Calculated properties

crystal  space group  method  bulk elastic modulus [GPa]
MnRu2PtNi4  P4/mmm  PBEsol  247